Simulation summary

Within r2SCAN meta-GGA, an O vacancy with added H near the interface of SiO2 on 4H-SiC(11-20) (distance from interface 1 into the amorphous SiO<sub>2</sub>: 0.6 Å) (remark: one site in one model; a metastable level in HSE06; the passivant doesn't stay bonded at the defect; the same calculation in HSE06 missed its lab check) is found to have a transition level above valence band of 4H-SiC (+1/0) of 1.09 eV and a transition level above valence band of 4H-SiC (0/-1) of 1.30 eV.